First-principles data

Formula & System & Functional & Remark & Result \\
\hline
reaction [TeCl(OH)3(H2O)2](aq) ⇌ [TeOCl(OH)2(H2O)]⁻(aq) + H2O + H⁺(aq) & - & ωB97M-V/SMD//B3LYP-D4 with no outer waters and a literature proton hydration energy & this method missed its lab check; the method's mean absolute error on like measurements is 4.1 log units & pK_a at 25 °C 3.8; standard-state reaction Gibbs free energy (25 °C) 21.7 kJ mol⁻¹ \\
dissociation of aqueous [Ge(C3H2O4)2(H2O)2] into H⁺ and [Ge(C3H2O4)2(OH)(H2O)]⁻ & ligand, in any protonation state: malonate & PBE0-D3(BJ)/SMD//B3LYP-D4 with 12 explicit outer waters & the same calculation in ωB97M-V/SMD missed its lab check; the method's mean absolute error on like measurements is 2.2 log units & pK_a at 25 °C -0.3 \\
aqueous-phase deprotonation [Zn(C3H4N2)2(H2O)4]²⁺ → [Zn(C3H4N2)2(OH)(H2O)2]⁺ + H⁺ + H2O & ligand, in any protonation state: pyrazole & ωB97M-V/SMD//B3LYP-D4 with no outer waters and a literature proton hydration energy & this method missed its lab check; the method's mean absolute error on like measurements is 4.1 log units & pK_a at 25 °C 6.7; standard-state reaction Gibbs free energy (25 °C) 38.0 kJ mol⁻¹ \\
the aqueous equilibrium [Bi(C5H7O2)(H2O)6]²⁺ ⇌ [Bi(C5H7O2)(OH)(H2O)2]⁺ + 3 H2O + H⁺ & ligand, in any protonation state: acetylacetonate & LC-ωPBE-D3(BJ)/SMD//B3LYP-D4 with no outer waters and a literature proton hydration energy & the same calculation in ωB97M-V/SMD missed its lab check; the method's mean absolute error on like measurements is 4.1 log units & pK_a at 25 °C -2.0 \\
dissociation of aqueous [As(C6H4O2)(OH)] into H⁺ and [AsO(C6H4O2)]⁻ & ligand, in any protonation state: catecholate & r2SCAN-D4/SMD//B3LYP-D4 with no outer waters and a literature proton hydration energy & the same calculation in ωB97M-V/SMD missed its lab check; the method's mean absolute error on like measurements is 4.0 log units & pK_a at 25 °C 10.2 \\
dissociation of aqueous [Ge(C6H4O2)2(H2O)2] into H⁺ and [Ge(C6H4O2)2(OH)(H2O)]⁻ & ligand, in any protonation state: catecholate & PBE0-D3(BJ)/SMD//B3LYP-D4 with no outer waters and a literature proton hydration energy & the same calculation in ωB97M-V/SMD missed its lab check; the method's mean absolute error on like measurements is 4.1 log units & pK_a at 25 °C -0.4 \\
the aqueous equilibrium [Sn(NH3)(H2O)4]²⁺ ⇌ [Sn(NH3)(OH)(H2O)2]⁺ + H2O + H⁺ & - & ωB97M-V/SMD//B3LYP-D4 with no outer waters and a literature proton hydration energy & this method missed its lab check; the method's mean absolute error on like measurements is 4.1 log units & pK_a at 25 °C -2.8; standard-state reaction Gibbs free energy (25 °C) -16.0 kJ mol⁻¹ \\
the aqueous equilibrium [Ba(C2HO4)(H2O)7]⁺ + H2O ⇌ [Ba(C2O4)(H2O)8] + H⁺ & ligand, in any protonation state: oxalate & LC-ωPBE-D3(BJ)/SMD//B3LYP-D4 with no outer waters and a literature proton hydration energy & the same calculation in ωB97M-V/SMD missed its lab check; the method's mean absolute error on like measurements is 4.1 log units & pK_a at 25 °C 10.6 \\